Simulation summary

formula & system & functional & remark & shift of the onset of the O K-edge absorption (relative to the same atom without the defect) [eV] & shift of the centroid of the O K-edge absorption (relative to the same atom without the defect) [eV] \\
\hline
amorphous In-Ga-Zn oxide (In:Ga:Zn = 10:1:1) & O atom (neighbours In at 2.16 Å (which has 6 O), In at 2.19 Å (5 O), In at 2.21 Å (5 O), In at 2.41 Å (6 O); 1.77 Å from the defect) at an O vacancy (charge +2; the missing O was bonded to 3 In; nearest metals In at 1.7 Å, In at 2.3 Å, In at 2.4 Å, In at 3.1 Å and In at 3.3 Å) & LAK with a full core hole on r2SCAN geometries & such values missed their lab check; a learned potential made the glass; includes a lasting rearrangement of the glass & 0.14 & -0.03 \\
amorphous multicomponent oxide with In, Ga and Zn cations in a mole ratio of 1:3:6 & O atom (neighbours Zn at 1.91 Å (which has 3 O), Zn at 1.96 Å (5 O), In at 2.08 Å (4 O); 2.77 Å from the defect) at an O vacancy (charge 0; the missing O was bonded to 1 In, 1 Ga and 2 Zn; nearest metals Ga at 1.7 Å, Zn at 1.7 Å, Zn at 1.9 Å, In at 2.8 Å and Ga at 3.5 Å) & r2SCAN with a full core hole & such values missed their lab check; a learned potential made the glass & -0.49 & 0.25 \\
amorphous multicomponent oxide with In, Ga and Zn cations in a mole ratio of 4:2:3 & O atom (neighbours Ga at 1.79 Å (which has 4 O), Zn at 2.03 Å (4 O), In at 2.06 Å (5 O); 2.32 Å from the defect) at an O vacancy (charge +2; the missing O was bonded to 2 In, 1 Ga and 1 Zn; nearest metals Ga at 2.1 Å, In at 2.4 Å, In at 2.5 Å, Zn at 2.7 Å and In at 3.0 Å) & r2SCAN with half a core hole & such values missed their lab check; a learned potential made the glass & 0.44 & -0.23 \\
amorphous InGaZnO4 of low density (4.75 g/cm³) & O atom (neighbours Ga at 1.82 Å (which has 4 O), In at 2.10 Å (4 O), In at 2.23 Å (5 O); 3.16 Å from the defect) at an O vacancy (charge +2; the missing O was bonded to 1 In and 2 Zn; nearest metals In at 2.3 Å, Zn at 2.5 Å, Zn at 2.8 Å, Ga at 3.2 Å and Ga at 3.4 Å) & LAK with a full core hole on r2SCAN geometries & such values missed their lab check; a learned potential made the glass & -0.99 & -0.08 \\
amorphous multicomponent oxide with In, Ga and Zn cations in a mole ratio of 1:1:2 & O atom (of a hydroxyl; neighbours Zn at 2.14 Å (which has 5 O), In at 2.18 Å (6 O), In at 2.37 Å (6 O); H at 0.967 Å; 0.97 Å from the defect) at interstitial H (charge +1; as a hydroxyl; nearest metals Zn at 2.5 Å, Zn at 2.6 Å, In at 2.7 Å, In at 2.8 Å and Ga at 2.9 Å) & LAK with a full core hole on r2SCAN geometries & such values missed their lab check; a learned potential made the glass; includes a lasting rearrangement of the glass & 1.58 & 1.01 \\
amorphous In-Ga-Zn oxide (In:Ga:Zn = 1:3:2) & O atom (neighbours Ga at 1.82 Å (which has 4 O), Ga at 1.83 Å (4 O), Zn at 2.06 Å (4 O); 3.9 Å from the defect) at an O vacancy (charge 0; the missing O was bonded to 1 In, 1 Ga and 1 Zn; nearest metals Zn at 1.7 Å, In at 2.0 Å, Ga at 2.6 Å, Zn at 3.2 Å and Ga at 3.6 Å) & r2SCAN with a full core hole & such values missed their lab check; a learned potential made the glass & -0.10 & 0.15 \\
amorphous multicomponent oxide with In, Ga and Zn cations in a mole ratio of 5:1:6 & O atom (of a hydroxyl; neighbours In at 2.14 Å (which has 5 O), In at 2.20 Å (6 O), Zn at 2.47 Å (5 O); H at 0.994 Å; 0.99 Å from the defect) at interstitial H (charge +1; as a hydroxyl; nearest metals In at 2.5 Å, In at 2.7 Å, In at 2.7 Å, Zn at 2.8 Å and Zn at 3.0 Å) & r2SCAN with half a core hole & such values missed their lab check; a learned potential made the glass & 1.79 & 1.86 \\
amorphous multicomponent oxide with In, Ga and Zn cations in a mole ratio of 1:2:1 & O atom (of a hydroxyl; neighbours Ga at 2.07 Å (which has 5 O), In at 2.23 Å (6 O), In at 2.25 Å (5 O); H at 0.978 Å; 0.98 Å from the defect) at interstitial H (charge +1; as a hydroxyl; nearest metals Ga at 2.5 Å, In at 2.7 Å, Zn at 2.7 Å, In at 2.9 Å and Ga at 2.9 Å) & LAK with a full core hole on r2SCAN geometries & such values missed their lab check; a learned potential made the glass & 2.16 & 0.90 \\
amorphous multicomponent oxide with In, Ga and Zn cations in a mole ratio of 4:1:1 & O atom (neighbours Ga at 1.96 Å (which has 4 O), In at 2.11 Å (5 O), In at 2.16 Å (5 O), In at 2.65 Å (6 O); 1.96 Å from the defect) at an O vacancy (charge +2; the missing O was bonded to 3 In and 1 Ga; nearest metals In at 2.2 Å, In at 2.3 Å, In at 2.4 Å, Ga at 2.4 Å and In at 3.1 Å) & r2SCAN with a full core hole & such values missed their lab check; a learned potential made the glass & -0.42 & -0.39 \\
amorphous Ga2O3 & O atom (neighbours Ga at 1.87 Å (which has 4 O), Ga at 1.89 Å (4 O), Ga at 1.90 Å (5 O); 2.65 Å from the defect) at an O vacancy (charge 0; the missing O was bonded to 3 Ga; nearest metals Ga at 1.5 Å, Ga at 1.6 Å, Ga at 2.5 Å, Ga at 3.3 Å and Ga at 3.3 Å) & LAK with a full core hole on r2SCAN geometries & such values missed their lab check; a learned potential made the glass & 0.11 & -0.10 \\
amorphous multicomponent oxide with In, Ga and Zn cations in a mole ratio of 5:1:3 & O atom (of a hydroxyl; neighbours Zn at 2.03 Å (which has 4 O), In at 2.36 Å (6 O), In at 2.39 Å (6 O); H at 0.969 Å; 0.97 Å from the defect) at interstitial H (charge +1; as a hydroxyl; nearest metals Zn at 2.4 Å, In at 2.7 Å, Ga at 2.8 Å, In at 2.8 Å and Zn at 3.0 Å) & r2SCAN with a full core hole & such values missed their lab check; a learned potential made the glass & 1.61 & 0.31 \\
amorphous indium gallium oxide with an atomic In:Ga ratio of 1:1 & O atom (neighbours Ga at 1.93 Å (which has 4 O), In at 2.08 Å (5 O), In at 2.22 Å (6 O), In at 2.32 Å (6 O); 2.05 Å from the defect) at an O vacancy (charge +2; the missing O was bonded to 4 In; nearest metals In at 2.1 Å, In at 2.2 Å, In at 2.5 Å, In at 2.7 Å and Ga at 3.7 Å) & r2SCAN with half a core hole & such values missed their lab check; a learned potential made the glass & 0.08 & -0.22 \\
amorphous In-Ga-Zn oxide (In:Ga:Zn = 3:1:2) & O atom (neighbours Zn at 2.07 Å (which has 4 O), In at 2.15 Å (5 O), In at 2.20 Å (5 O), In at 2.25 Å (5 O); 3.34 Å from the defect) at an O vacancy (charge +2; the missing O was bonded to 3 In and 1 Zn; nearest metals Zn at 1.9 Å, In at 1.9 Å, In at 2.6 Å, In at 2.9 Å and In at 3.0 Å) & r2SCAN with a full core hole & such values missed their lab check; a learned potential made the glass & 0.62 & -0.30 \\
amorphous multicomponent oxide with In, Ga and Zn cations in a mole ratio of 3:1:1 & O atom (neighbours Ga at 1.87 Å (which has 4 O), Ga at 1.91 Å (4 O), In at 2.22 Å (6 O), In at 2.46 Å (6 O); 2.22 Å from the defect) at an O vacancy (charge +2; the missing O was bonded to 1 In and 2 Ga; nearest metals Ga at 2.0 Å, In at 2.1 Å, Ga at 2.3 Å, Zn at 2.7 Å and In at 3.4 Å) & LAK with a full core hole on r2SCAN geometries & such values missed their lab check; a learned potential made the glass & 0.07 & -0.14 \\
amorphous multicomponent oxide with In, Ga and Zn cations in a mole ratio of 2:1:1 & O atom (of a hydroxyl; neighbours Zn at 2.06 Å (which has 5 O), Ga at 2.08 Å (5 O), In at 2.12 Å (6 O); H at 0.997 Å; 1.0 Å from the defect) at interstitial H (charge +1; as a hydroxyl; nearest metals Zn at 2.5 Å, Ga at 2.5 Å, In at 2.6 Å, Ga at 2.7 Å and In at 2.8 Å) & r2SCAN with a full core hole & such values missed their lab check; a learned potential made the glass & 2.05 & 0.83 \\